Relaxed structures from a DFT study of the reaction C4H10N* → C4H9N + H* at a full inhibitor layer of butylamine (bound by BuNH2 → C4H10N* + ½ H2; 2.5 per nm²) on bare Ru(0001)

They can include metastable forms and reference structures, such as a clean host or a free molecule. Learned potentials proposed many of the starting structures, and made any amorphous part.

A slab (C12H31N3Ru100), relaxed in r2SCAN+rVV10 with the first 50 atoms held:
146
Lattice="13.485 0 0 -6.7425 11.6784 0 0 0 27.5" pbc="T T F"
Ru 0 1.557 6
Ru 2.697 1.557 6
Ru 5.394 1.557 6
Ru 8.091 1.557 6
Ru 10.788 1.557 6
Ru -1.349 3.893 6
Ru 1.348 3.893 6
Ru 4.045 3.893 6
Ru 6.742 3.893 6
Ru 9.439 3.893 6
Ru -2.697 6.229 6
Ru 0 6.229 6
Ru 2.697 6.229 6
Ru 5.394 6.229 6
Ru 8.091 6.229 6
Ru -4.046 8.564 6
Ru -1.349 8.564 6
Ru 1.348 8.564 6
Ru 4.045 8.564 6
Ru 6.742 8.564 6
Ru -5.394 10.9 6
Ru -2.697 10.9 6
Ru 0 10.9 6
Ru 2.697 10.9 6
Ru 5.394 10.9 6
Ru 1.348 0.779 8.126
Ru 4.045 0.779 8.126
Ru 6.742 0.779 8.126
Ru 9.439 0.779 8.126
Ru 12.136 0.779 8.126
Ru 0 3.114 8.126
Ru 2.697 3.114 8.126
Ru 5.394 3.114 8.126
Ru 8.091 3.114 8.126
Ru 10.788 3.114 8.126
Ru -1.349 5.45 8.126
Ru 1.348 5.45 8.126
Ru 4.045 5.45 8.126
Ru 6.742 5.45 8.126
Ru 9.439 5.45 8.126
Ru -2.697 7.786 8.126
Ru 0 7.786 8.126
Ru 2.697 7.786 8.126
Ru 5.394 7.786 8.126
Ru 8.091 7.786 8.126
Ru -4.046 10.121 8.126
Ru -1.349 10.121 8.126
Ru 1.348 10.121 8.126
Ru 4.045 10.121 8.126
Ru 6.742 10.121 8.126
Ru 5.393 1.554 10.249
Ru 10.787 1.553 10.242
Ru -1.344 3.894 10.243
Ru 1.344 3.879 10.246
Ru 4.041 3.896 10.249
Ru 6.746 3.889 10.239
Ru -2.699 6.229 10.248
Ru 5.393 6.231 10.246
Ru 8.09 6.226 10.246
Ru 1.362 8.559 10.244
Ru 4.05 8.558 10.232
Ru -5.397 10.898 10.246
Ru -2.694 10.895 10.235
Ru 2.702 10.904 10.244
Ru 5.397 10.912 10.248
Ru -0.011 1.552 10.25
Ru 2.701 1.556 10.258
Ru 8.091 1.565 10.255
Ru 9.43 3.898 10.256
Ru 0 6.224 10.254
Ru 2.7 6.235 10.253
Ru -4.043 8.561 10.255
Ru -1.351 8.565 10.27
Ru 6.741 8.56 10.254
Ru -0.013 10.895 10.265
Ru 1.346 0.779 12.337
Ru 4.036 0.794 12.288
Ru 6.744 0.792 12.343
Ru 9.447 0.78 12.285
Ru -0.017 3.121 12.286
Ru 2.731 3.105 12.282
Ru 5.371 3.143 12.293
Ru 8.087 3.139 12.292
Ru 10.786 3.134 12.295
Ru 1.351 5.415 12.33
Ru 4.078 5.434 12.293
Ru 6.741 5.444 12.304
Ru 9.441 5.437 12.306
Ru -1.384 5.453 12.285
Ru -2.692 7.749 12.333
Ru 0.015 7.788 12.311
Ru 5.4 7.776 12.294
Ru 8.048 7.761 12.334
Ru -4.05 10.115 12.312
Ru 1.384 10.146 12.276
Ru 4.049 10.111 12.283
Ru 6.728 10.079 12.282
Ru 12.113 0.782 12.371
Ru 2.661 7.8 12.364
Ru -1.367 10.141 12.387
H -4.073 8.492 13.337
H 0.677 7.887 14.307
C 1.815 7.844 14.36
C 12.224 0.689 14.538
N 1.192 0.802 14.516
N 6.676 0.781 14.515
H 10.767 3.132 14.538
N 1.325 5.445 14.51
C -1.164 10.255 14.554
H -0.137 9.894 14.687
H 1.983 9.982 14.688
H 5.638 11.292 14.723
H 7.568 0.41 14.836
H 4.637 0.524 14.821
H 10.091 0.65 14.822
H 6.632 1.753 14.811
H -0.038 2.467 14.777
H 1.662 4.542 14.83
H 0.341 5.514 14.762
H 4.321 9.126 14.761
H -3.939 10.173 14.783
H -5.481 11.514 14.827
H 2.023 1.281 14.852
H -2.146 8.368 14.946
H 3.152 6.283 15.045
C -0.036 1.404 15.07
C 2.092 6.548 15.111
C -1.176 11.674 15.088
C 2.205 9.046 15.23
C 10.97 1.094 15.319
C -2.05 9.353 15.421
C 10.756 2.587 15.499
C 3.669 9.08 15.644
C -3.433 9.907 15.722
H 9.79 2.804 15.96
H 11.535 3.042 16.116
H 1.575 9.058 16.135
H 5.641 0.006 16.191
H 0.003 1.37 16.175
H 1.83 6.645 16.18
H 3.956 8.186 16.204
H -4.06 9.169 16.227
H 11.006 0.636 16.322
H 3.876 9.95 16.27
H -3.386 10.804 16.347
H -1.537 9.174 16.381

A molecule (C4H9N), relaxed in r2SCAN+rVV10:
14
C4H9N
C -0.173 -0.965 1.877
C -0.013 -1.142 0.367
C -0.383 0.084 -0.404
C 0.454 0.739 -1.212
N 0.138 1.824 -2.025
H 0.068 -1.885 2.414
H 0.479 -0.171 2.245
H -1.2 -0.691 2.129
H 1.02 -1.416 0.134
H -0.633 -1.989 0.047
H -1.403 0.45 -0.289
H 1.474 0.385 -1.336
H -0.718 2.298 -1.778
H 0.891 2.478 -2.169
